Calculations on the reaction Si-C + H2O → Si-OH + H-C of one molecule with one Si-C bond in H-free a-SiO_xC_y with 9 at.% C (cell composition Si42C10O64) (at one 2.05 Å bond picked for a low transition state, with the attacked Si bonded to 2 O and 2 C, and the leaving C to 4 Si at angles of 100°, 101° and 113° to the bond, at the transition state) with r²SCAN+rVV10 (remark: the glass is a bond-switching model) yield a magnitude of the imaginary frequency with all other glass atoms fixed of 215 1/cm, a d(Si–C) between the attacked and leaving atoms of 3.03 angstrom, a Si(attacked)–O(molecule) distance of 1.81 angstrom, an O(molecule)–H(transferred) distance of 1.00 angstrom and an interatomic distance between the departing C and the migrating H of 1.94 angstrom.

With r²SCAN+rVV10, we obtain for the reaction Si-F + H2O → Si-OH + HF of one molecule with one Si-F bond in fluorosilicate glass (SiOF) with 7% F (modelled as Si36F8O68) (at one 1.59 Å bond picked for a low transition state, with the attacked Si bonded to 1 F and 3 O, and the leaving F to 1 Si, at the transition state) (remark: the glass is a bond-switching model) a magnitude of the imaginary frequency with all other glass atoms fixed of 373 1/cm, a d(Si–F) between the attacked and leaving atoms of 2.14 angstrom, a Si(attacked)–O(molecule) distance of 1.71 angstrom, an O(molecule)–H(transferred) distance of 1.06 angstrom and an interatomic distance between the departing F and the migrating H of 1.36 angstrom.

With r²SCAN+rVV10, we obtain for the reaction Si-O + H2 → Si-H + H-O of one molecule with one Si-O bond in organosilicate glass (SiCOH) in porous form (methyl:Si = 2:3, cell formula Si27C18O45H54) (transition state for one representative 1.63 Å bond, attacked Si coordinated to 3 O and 1 C, leaving O coordinated to 2 Si at 133° to that bond) (remark: the glass is a bond-switching model) a magnitude of the imaginary frequency with all other glass atoms fixed of 726 1/cm, a d(Si–O) between the attacked and leaving atoms of 1.92 angstrom, a r(Si_attacked–H_mol) for the molecule's attacking atom of 1.70 angstrom, a distance d(H–H) between the molecule's attacking atom and the atom being transferred of 1.15 angstrom and an interatomic distance between the departing O and the migrating H of 1.10 angstrom.

With r²SCAN+rVV10, we obtain for the reaction Si-O + HF → Si-F + H-O of one molecule with one Si-O bond in borosilicate glass (Si30B8O72 model, Si:B = 15:4) (at one 1.63 Å bond picked for a low product, with the attacked Si bonded to 4 O, and the leaving O to 1 B and 1 Si at an angle of 137° to the bond, at the transition state) (remark: the glass is a bond-switching model) a magnitude of the imaginary frequency with all other glass atoms fixed of 429 1/cm, a d(Si–O) between the attacked and leaving atoms of 1.80 angstrom, a Si(attacked)–F(molecule) distance of 2.00 angstrom, a F(molecule)–H(transferred) distance of 1.13 angstrom and an interatomic distance between the departing O and the migrating H of 1.23 angstrom.

Calculations on the reaction Al-N + H2 → Al-H + H-N of one molecule with one Al-N bond in amorphous AlN (at one 1.97 Å bond picked as typical, with the attacked Al bonded to 4 N, and the leaving N to 4 Al at angles of 89°, 107° and 112° to the bond, at the transition state) with r²SCAN+rVV10 (remark: a learned potential made the glass; other bonds change too; leaves out any barrier to the bond's final parting) yield a magnitude of the imaginary frequency with all other glass atoms fixed of 168 1/cm, a d(Al–N) between the attacked and leaving atoms of 2.02 angstrom, a r(Al_attacked–H_mol) for the molecule's attacking atom of 2.69 angstrom, a distance d(H–H) between the molecule's attacking atom and the atom being transferred of 1.06 angstrom and an interatomic distance between the departing N and the migrating H of 1.17 angstrom.

With r²SCAN+rVV10, we obtain for the reaction Si-O + H2O → Si-OH + H-O of one molecule with one Si-O bond in amorphous SiOCN with 11 at.% H (Si40O40N18C10H14 model) (at one 1.63 Å bond picked as typical, with the attacked Si bonded to 2 O, 1 N and 1 C, and the leaving O to 2 Si at an angle of 126° to the bond, at the transition state) (remark: the glass is a bond-switching model; the attacked bond doesn't fully break) a magnitude of the imaginary frequency with all other glass atoms fixed of 1046 1/cm, a d(Si–O) between the attacked and leaving atoms of 1.84 angstrom, a Si(attacked)–O(molecule) distance of 1.80 angstrom, an O(molecule)–H(transferred) distance of 1.20 angstrom and an interatomic distance between the departing O and the migrating H of 1.24 angstrom.

Calculations on the reaction Si-H + HBr → Si-Br + H2 of one molecule with one Si-H bond in hydrogenated amorphous silicon nitride (a-SiN:H, 20 at.% H, Si44N62H26 supercell) (at one 1.48 Å bond picked as typical, with the attacked Si bonded to 1 H and 3 N, and the leaving H to 1 Si, at the transition state) with r²SCAN+rVV10 (remark: the glass is a bond-switching model) yield a magnitude of the imaginary frequency with all other glass atoms fixed of 69 1/cm, a d(Si–H) between the attacked and leaving atoms of 2.11 angstrom, a Si(attacked)–Br(molecule) distance of 2.94 angstrom, a Br(molecule)–H(transferred) distance of 2.28 angstrom and an interatomic distance from the departing H to the transferring H of 0.78 angstrom.

With r²SCAN+rVV10, we obtain for the reaction Si-O + HF → Si-F + H-O of one molecule with one Si-O bond in vitreous Al2SiO5 (at one 1.58 Å bond picked for a low transition state, with the attacked Si bonded to 4 O, and the leaving O to 1 Si and 1 Al at an angle of 142° to the bond, at the transition state) (remark: a learned potential made the glass; other bonds change too; the highest of 4 saddles; the H passes by way of another atom; the attacked bond doesn't fully break) a magnitude of the imaginary frequency with all other glass atoms fixed of 297 1/cm, a d(Si–O) between the attacked and leaving atoms of 1.71 angstrom, a Si(attacked)–F(molecule) distance of 2.55 angstrom, a F(molecule)–H(transferred) distance of 2.08 angstrom and an interatomic distance between the departing O and the migrating H of 0.98 angstrom.

Calculations on the reaction Si-N + HF → Si-F + H-N of one molecule with one Si-N bond in silicon-rich amorphous SiN:H network in which H makes up 13% of the atoms (Si52N56H16 cell) (at one 1.78 Å bond picked for a low transition state, with the attacked Si bonded to 3 N and 1 Si, and the leaving N to 3 Si at angles of 103° and 113° to the bond, at the transition state) with r²SCAN+rVV10 (remark: the glass is a bond-switching model; the attacked bond doesn't fully break) yield a magnitude of the imaginary frequency with all other glass atoms fixed of 453 1/cm, a d(Si–N) between the attacked and leaving atoms of 1.88 angstrom, a Si(attacked)–F(molecule) distance of 2.18 angstrom, a F(molecule)–H(transferred) distance of 1.08 angstrom and an interatomic distance between the departing N and the migrating H of 1.39 angstrom.

With r²SCAN+rVV10, we obtain for the reaction Si-CH3 + H2 → Si-H + CH4 of one molecule with one Si-CH3 bond in organosilicate glass (SiCOH) with one methyl group to three Si (modelled as Si30C10O55H30) (at one 1.83 Å bond picked for a low transition state, with the attacked Si bonded to 3 O and 1 C, and the leaving C to 3 H and 1 Si at angles of 107°, 112° and 113° to the bond, at the transition state) (remark: the glass is a bond-switching model; other bonds change too) a magnitude of the imaginary frequency with all other glass atoms fixed of 1311 1/cm, a d(Si–C) between the attacked and leaving atoms of 2.16 angstrom, a r(Si_attacked–H_mol) for the molecule's attacking atom of 1.66 angstrom, a distance d(H–H) between the molecule's attacking atom and the atom being transferred of 1.12 angstrom and an interatomic distance between the departing C and the migrating H of 1.37 angstrom.

With r²SCAN+rVV10, we obtain for the reaction Si-C + H2 → Si-H + H-C of one molecule with one Si-C bond in hydrogenated amorphous silicon carbonitride (SiCN:H) with 39% H (modelled as Si36N22C28H54) (at one 1.92 Å bond picked for a low transition state, with the attacked Si bonded to 2 N and 2 C, and the leaving C to 1 H and 3 Si at angles of 93°, 102° and 146° to the bond, at the transition state) (remark: the glass is a bond-switching model; other bonds change too) a magnitude of the imaginary frequency with all other glass atoms fixed of 1401 1/cm, a d(Si–C) between the attacked and leaving atoms of 2.21 angstrom, a r(Si_attacked–H_mol) for the molecule's attacking atom of 1.78 angstrom, a distance d(H–H) between the molecule's attacking atom and the atom being transferred of 1.02 angstrom and an interatomic distance between the departing C and the migrating H of 1.46 angstrom.

With r²SCAN+rVV10, we obtain for the reaction Ta-O + H2O → Ta-OH + H-O of one molecule with one Ta-O bond in vitreous Ta2O5 (one 1.81 Å bond taken as typical, in a 141° Ta–O–Ta linkage with 5 O on the attacked Ta and 2 Ta on the leaving-group O, on reaching the transition state) (remark: a learned potential made the glass; the attacked bond doesn't fully break) a magnitude of the imaginary frequency with all other glass atoms fixed of 417 1/cm, a d(Ta–O) between the attacked and leaving atoms of 1.97 angstrom, a Ta(attacked)–O(molecule) distance of 2.12 angstrom, an O(molecule)–H(transferred) distance of 1.32 angstrom and an interatomic distance between the departing O and the migrating H of 1.12 angstrom.

With r²SCAN+rVV10, we obtain for the reaction B-C + H2 → B-H + H-C of one molecule with one B-C bond in amorphous SiBCN with 8% H (modelled as Si28B24N54C8H10) (at one 1.64 Å bond picked for a low transition state, with the attacked B bonded to 1 N and 2 C, and the leaving C to 2 B and 2 Si at angles of 91°, 117° and 121° to the bond, at the transition state) (remark: the glass is a bond-switching model; other bonds change too) a magnitude of the imaginary frequency with all other glass atoms fixed of 933 1/cm, a d(B–C) between the attacked and leaving atoms of 1.95 angstrom, a r(B_attacked–H_mol) for the molecule's attacking atom of 1.31 angstrom, a distance d(H–H) between the molecule's attacking atom and the atom being transferred of 0.99 angstrom and an interatomic distance between the departing C and the migrating H of 1.64 angstrom.

With r²SCAN+rVV10, we obtain for the reaction Si-O + CH3OH → Si-OCH3 + H-O of one molecule with one Si-O bond in vitreous SiO2 (transition state of the reaction at one 1.64 Å bond chosen for a low-energy saddle point, where the Si under attack has 4 O neighbours and the leaving O has 2 Si, its other bond lying at 128° to this one) (remark: a learned potential made the glass) a magnitude of the imaginary frequency with all other glass atoms fixed of 727 1/cm, a d(Si–O) between the attacked and leaving atoms of 2.02 angstrom, a Si(attacked)–O(molecule) distance of 1.73 angstrom, an O(molecule)–H(transferred) distance of 1.10 angstrom and an interatomic distance between the departing O and the migrating H of 1.33 angstrom.

With r²SCAN+rVV10, we obtain for the reaction Si-C + H2 → Si-H + H-C of one molecule with one Si-C bond in a-SiC:H (42 at.% H, Si40C44H60) (at one 1.97 Å bond picked for a low transition state, with the attacked Si bonded to 3 C and 1 Si, and the leaving C to 2 H and 2 Si at angles of 103°, 110° and 130° to the bond, at the transition state) (remark: the glass is a bond-switching model; other bonds change too) a magnitude of the imaginary frequency with all other glass atoms fixed of 1233 1/cm, a d(Si–C) between the attacked and leaving atoms of 2.32 angstrom, a r(Si_attacked–H_mol) for the molecule's attacking atom of 1.70 angstrom, a distance d(H–H) between the molecule's attacking atom and the atom being transferred of 0.95 angstrom and an interatomic distance between the departing C and the migrating H of 1.58 angstrom.

With r²SCAN+rVV10, we obtain for the reaction Si-O + H2 → Si-H + H-O of one molecule with one Si-O bond in organosilicate glass (SiCOH) with CH3/Si = 1 (Si22C22O33H66 model) (transition state for one representative 1.63 Å bond, attacked Si coordinated to 3 O and 1 C, leaving O coordinated to 2 Si at 133° to that bond) (remark: the glass is a bond-switching model) a magnitude of the imaginary frequency with all other glass atoms fixed of 892 1/cm, a d(Si–O) between the attacked and leaving atoms of 1.90 angstrom, a r(Si_attacked–H_mol) for the molecule's attacking atom of 1.70 angstrom, a distance d(H–H) between the molecule's attacking atom and the atom being transferred of 1.15 angstrom and an interatomic distance between the departing O and the migrating H of 1.11 angstrom.

Calculations on the reaction Si-H + H2 → Si-H + H2 of one molecule with one Si-H bond in hydrogenated amorphous silicon, with 10% H (modelled as H12Si108) (at one 1.5 Å bond picked for a low product, with the attacked Si bonded to 1 H and 3 Si, and the leaving H to 1 Si, at the transition state) with r²SCAN+rVV10 (remark: a learned potential made the glass; other bonds change too) yield a magnitude of the imaginary frequency with all other glass atoms fixed of 1420 1/cm, a d(Si–H) between the attacked and leaving atoms of 1.74 angstrom, a r(Si_attacked–H_mol) for the molecule's attacking atom of 1.74 angstrom, a distance d(H–H) between the molecule's attacking atom and the atom being transferred of 0.97 angstrom and an interatomic distance from the departing H to the transferring H of 1.17 angstrom.

With r²SCAN+rVV10, we obtain for the reaction Si-O + HF → Si-F + H-O of one molecule with one Si-O bond in PSG with a 1:8 P:Si atomic ratio (modeled as Si32P4O74) (transition state of the reaction at one 1.63 Å bond chosen for a low-energy saddle point, where the Si under attack has 4 O neighbours and the leaving O has 2 Si, its other bond lying at 127° to this one) (remark: the glass is a bond-switching model) a magnitude of the imaginary frequency with all other glass atoms fixed of 489 1/cm, a d(Si–O) between the attacked and leaving atoms of 1.77 angstrom, a Si(attacked)–F(molecule) distance of 1.98 angstrom, a F(molecule)–H(transferred) distance of 1.15 angstrom and an interatomic distance between the departing O and the migrating H of 1.21 angstrom.

Calculations on the reaction Al-O + H2O → Al-OH + H-O of one molecule with one Al-O bond in vitreous Al3O3N (at one 1.74 Å bond picked for a low transition state, with the attacked Al bonded to 3 O and 1 N, and the leaving O to 3 Al at angles of 117° and 126° to the bond, at the transition state) with r²SCAN+rVV10 (remark: a learned potential made the glass; other bonds change too; the attacked bond doesn't fully break) yield a magnitude of the imaginary frequency with all other glass atoms fixed of 244 1/cm, a d(Al–O) between the attacked and leaving atoms of 1.86 angstrom, an Al(attacked)–O(molecule) distance of 2.10 angstrom, an O(molecule)–H(transferred) distance of 1.18 angstrom and an interatomic distance between the departing O and the migrating H of 1.21 angstrom.

Calculations on the reaction Si-N + HF → Si-F + H-N of one molecule with one Si-N bond in vitreous Si3N4 (at the barrier top, for one 1.66 Å bond chosen for a low TS, joining the attacked Si (4 N neighbours) and the leaving N (3 Si neighbours, at 113° and 121° to the bond)) with r²SCAN+rVV10 (remark: a learned potential made the glass; the attacked bond doesn't fully break) yield a magnitude of the imaginary frequency with all other glass atoms fixed of 823 1/cm, a d(Si–N) between the attacked and leaving atoms of 1.71 angstrom, a Si(attacked)–F(molecule) distance of 1.94 angstrom, a F(molecule)–H(transferred) distance of 1.08 angstrom and an interatomic distance between the departing N and the migrating H of 1.49 angstrom.

Calculations on the reaction Se-Se + HF → Se-F + H-Se of one molecule with one Se-Se bond in vitreous GeSe2 (at one 2.41 Å bond picked for a low transition state and for a low product, with the attacked Se bonded to 1 Ge and 1 Se, and the leaving Se to 1 Ge and 1 Se at an angle of 86° to the bond, at the transition state) with r²SCAN+rVV10 (remark: a learned potential made the glass) yield a magnitude of the imaginary frequency with all other glass atoms fixed of 220 1/cm, an attacked selenium to leaving selenium distance of 3.69 angstrom, a Se(attacked)–F(molecule) distance of 2.13 angstrom, a F(molecule)–H(transferred) distance of 1.36 angstrom and an interatomic distance between the departing Se and the migrating H of 1.59 angstrom.

Calculations on the reaction Zn-O + H2O → Zn-OH + H-O of one molecule with one Zn-O bond in vitreous InGaZnO4 (at one 1.97 Å bond picked for a low transition state, with the attacked Zn bonded to 4 O, and the leaving O to 2 Zn and 2 In at angles of 84°, 113° and 166° to the bond, at the transition state) with r²SCAN+rVV10 (remark: a learned potential made the glass; other bonds change too; the attacked bond doesn't fully break) yield a magnitude of the imaginary frequency with all other glass atoms fixed of 64 1/cm, a d(Zn–O) between the attacked and leaving atoms of 2.46 angstrom, a Zn(attacked)–O(molecule) distance of 2.22 angstrom, an O(molecule)–H(transferred) distance of 1.12 angstrom and an interatomic distance between the departing O and the migrating H of 1.34 angstrom.

Calculations on the reaction Si-Si + NH3 → Si-NH2 + H-Si of one molecule with one Si-Si bond in Si44O66 model of amorphous SiOₓ with x = 1.5 (at one 2.42 Å bond picked for a low transition state, with the attacked Si bonded to 2 O and 2 Si, and the leaving Si to 2 O and 2 Si at angles of 101°, 105° and 125° to the bond, at the transition state) with r²SCAN+rVV10 (remark: the glass is a bond-switching model; the search may have missed a lower form) yield a magnitude of the imaginary frequency with all other glass atoms fixed of 203 1/cm, an attacked silicon to leaving silicon distance of 3.35 angstrom, a Si(attacked)–N(molecule) distance of 1.89 angstrom, a N(molecule)–H(transferred) distance of 1.08 angstrom and an interatomic distance between the departing Si and the migrating H of 2.10 angstrom.

Calculations on the reaction Ge-O + HF → Ge-F + H-O of one molecule with one Ge-O bond in vitreous GeO2 (at one 1.77 Å bond picked for a low product, with the attacked Ge bonded to 4 O, and the leaving O to 2 Ge at an angle of 114° to the bond, at the transition state) with r²SCAN+rVV10 (remark: a learned potential made the glass) yield a magnitude of the imaginary frequency with all other glass atoms fixed of 395 1/cm, a d(Ge–O) between the attacked and leaving atoms of 1.90 angstrom, a Ge(attacked)–F(molecule) distance of 2.08 angstrom, a F(molecule)–H(transferred) distance of 1.10 angstrom and an interatomic distance between the departing O and the migrating H of 1.29 angstrom.

With r²SCAN+rVV10, we obtain for the reaction B-O + H2 → B-H + H-O of one molecule with one B-O bond in BPSG oxide with atomic ratios B/Si = 3/14 and P/Si = 2/14 (simulation cell Si28B6P4O75) (at one 1.36 Å bond picked for a low product, with the attacked B bonded to 3 O, and the leaving O to 1 B and 1 Si at an angle of 149° to the bond, at the transition state) (remark: the glass is a bond-switching model) a magnitude of the imaginary frequency with all other glass atoms fixed of 1287 1/cm, a d(B–O) between the attacked and leaving atoms of 1.60 angstrom, a r(B_attacked–H_mol) for the molecule's attacking atom of 1.37 angstrom, a distance d(H–H) between the molecule's attacking atom and the atom being transferred of 1.06 angstrom and an interatomic distance between the departing O and the migrating H of 1.21 angstrom.

Calculations on the reaction Y-O + H2O → Y-OH + H-O of one molecule with one Y-O bond in vitreous Y2O3 (at one 2.27 Å bond picked for a low product and as typical, with the attacked Y bonded to 7 O, and the leaving O to 4 Y at angles of 93°, 123° and 133° to the bond, at the transition state) with r²SCAN+rVV10 (remark: a learned potential made the glass; other bonds change too; the attacked bond doesn't fully break) yield a magnitude of the imaginary frequency with all other glass atoms fixed of 549 1/cm, a d(Y–O) between the attacked and leaving atoms of 2.38 angstrom, an Y(attacked)–O(molecule) distance of 2.44 angstrom, an O(molecule)–H(transferred) distance of 1.15 angstrom and an interatomic distance between the departing O and the migrating H of 1.32 angstrom.

Calculations on the reaction Hf-O + NH3 → Hf-NH2 + H-O of one molecule with one Hf-O bond in amorphous HfO2 (at one 2.25 Å bond picked as typical, with the attacked Hf bonded to 6 O, and the leaving O to 3 Hf at angles of 106° and 140° to the bond, at the transition state) with r²SCAN+rVV10 (remark: a learned potential made the glass; other bonds change too; the attacked bond doesn't fully break) yield a magnitude of the imaginary frequency with all other glass atoms fixed of 1123 1/cm, a d(Hf–O) between the attacked and leaving atoms of 2.28 angstrom, a Hf(attacked)–N(molecule) distance of 2.44 angstrom, a N(molecule)–H(transferred) distance of 1.35 angstrom and an interatomic distance between the departing O and the migrating H of 1.22 angstrom.

Calculations on the reaction Si-C + NH3 → Si-NH2 + H-C of one molecule with one Si-C bond in organosilicate glass (SiCOH) with CH2 as a quarter of its bridges (modelled as Si32C16O48H32) (at one 1.84 Å bond picked for a low product, with the attacked Si bonded to 3 O and 1 C, and the leaving C to 2 H and 2 Si at angles of 106°, 111° and 117° to the bond, at the transition state) with r²SCAN+rVV10 (remark: the glass is a bond-switching model) yield a magnitude of the imaginary frequency with all other glass atoms fixed of 712 1/cm, a d(Si–C) between the attacked and leaving atoms of 2.69 angstrom, a Si(attacked)–N(molecule) distance of 1.83 angstrom, a N(molecule)–H(transferred) distance of 1.11 angstrom and an interatomic distance between the departing C and the migrating H of 1.68 angstrom.

Calculations on the reaction Al-O + CH3OH → Al-OCH3 + H-O of one molecule with one Al-O bond in vitreous Al2O3 (at the barrier top, for one 1.73 Å bond chosen for a low TS, joining the attacked Al (4 O neighbours) and the leaving O (3 Al neighbours, at 127° and 134° to the bond)) with r²SCAN+rVV10 (remark: a learned potential made the glass; other bonds change too; the attacked bond doesn't fully break) yield a magnitude of the imaginary frequency with all other glass atoms fixed of 659 1/cm, a d(Al–O) between the attacked and leaving atoms of 1.77 angstrom, an Al(attacked)–O(molecule) distance of 2.02 angstrom, an O(molecule)–H(transferred) distance of 1.19 angstrom and an interatomic distance between the departing O and the migrating H of 1.25 angstrom.

With r²SCAN+rVV10, we obtain for the reaction Ti-O + H2O → Ti-OH + H-O of one molecule with one Ti-O bond in vitreous SrTiO3 (at one 1.78 Å bond picked as typical, with the attacked Ti bonded to 4 O, and the leaving O to 1 Ti and 3 Sr at angles of 99°, 108° and 133° to the bond, at the transition state) (remark: a learned potential made the glass; other bonds change too; the attacked bond doesn't fully break) a magnitude of the imaginary frequency with all other glass atoms fixed of 107 1/cm, a d(Ti–O) between the attacked and leaving atoms of 1.92 angstrom, a Ti(attacked)–O(molecule) distance of 2.46 angstrom, an O(molecule)–H(transferred) distance of 1.42 angstrom and an interatomic distance between the departing O and the migrating H of 1.07 angstrom.